Computed values

ZrCuRbTe3 (No. 11)
functional: r2SCAN+rVV10
Bader partial charge averaged over Rb sites: 0.79 e
Bader partial charge averaged over Cu sites: 0.17 e
Bader partial charge averaged over Zr sites: 1.81 e
Bader partial charge averaged over Te sites: -0.92 e

FeYGe2O7 (No. 12)
functional: r2SCAN+U
Bader partial charge averaged over Y sites: 2.31 e
Bader partial charge averaged over Fe sites: 1.98 e
Bader partial charge averaged over Ge sites: 2.50 e
Bader partial charge averaged over O sites: -1.33 e

Ba3TeS2 (No. 71)
functional: r2SCAN+rVV10
Bader partial charge averaged over Ba sites: 1.44 e
Bader partial charge averaged over Te sites: -1.38 e
Bader partial charge averaged over S sites: -1.48 e

TaTiLa2N5 (No. 36)
functional: DFT-r2SCAN
Bader partial charge averaged over La sites: 1.90 e
Bader partial charge averaged over Ti sites: 2.00 e
Bader partial charge averaged over Ta sites: 2.50 e
Bader partial charge averaged over N sites: -1.66 e

Nb2Ti4C3P3 (No. 15)
functional: DFT-r2SCAN
Bader partial charge averaged over Ti sites: 1.63 e
Bader partial charge averaged over Nb sites: 1.60 e
Bader partial charge averaged over C sites: -1.92 e
Bader partial charge averaged over P sites: -1.32 e

Ba4Tc3O10 (I4/mmm)
functional: DFT-r2SCAN
Bader partial charge averaged over Ba sites: 1.57 e
Bader partial charge averaged over Tc sites: 2.07 e
Bader partial charge averaged over O sites: -1.25 e

YbCo2Ge2 (I4/mmm)
functional: DFT-r2SCAN
Bader partial charge averaged over Yb sites: 1.46 e
Bader partial charge averaged over Co sites: -0.25 e
Bader partial charge averaged over Ge sites: -0.48 e

SnNa3Si3O9F (No. 12)
functional: DFT-r2SCAN
Bader partial charge averaged over Na sites: 0.89 e
Bader partial charge averaged over Sn sites: 2.69 e
Bader partial charge averaged over Si sites: 3.33 e
Bader partial charge averaged over O sites: -1.61 e
Bader partial charge averaged over F sites: -0.89 e